K1 P1 Zn1, slab model of the (112̄0) surface, about 10 Å thick, orientation given in the ordered crystal's axes, with cesium in place of the outermost potassium | HISS | calculated minimum direct energy gap 2.143 eV
Cd1 O6 Te1 Ti1(112̄0) slab (#149), 10.3-Å-thick slab | HSE06 | calculated minimum direct energy gap 3.784 eV